Computed values

C8H15ClFNO4 [P-1] by r2SCAN+rVV10 shifted to the HSE06 gap → refractive index at long wavelengths 1.57, electronic permittivity 2.46, refractive index at 589 nm 1.58, birefringence at long wavelengths 0.075, birefringence at 589 nm 0.079, Abbe number 61
intermetallic Sr3Ag4Sn4 [Immm] by DFT (r2SCAN) → mean Bader basin volume (Sr) 21.2 Å³, mean Bader basin volume (Ag) 27.1 Å³, mean Bader basin volume (Sn) 33.2 Å³
GaSb4Te7 [P-3m1] by r2SCAN+rVV10 → states at the Fermi level per eV per atom of its element (Ga 4s) 0.58, states at the Fermi level per eV per atom of its element (Ga 4p) 0.028, states at the Fermi level per eV per atom of its element (Sb 5s) 0.056, states at the Fermi level per eV per atom of its element (Sb 5p) 0.096, states at the Fermi level per eV per atom of its element (Te 5s) 0.005, states at the Fermi level per eV per atom of its element (Te 5p) 0.27
bismuth copper oxide (BiCuO2) [C2/m] by DFT (r2SCAN) → bulk modulus 53 GPa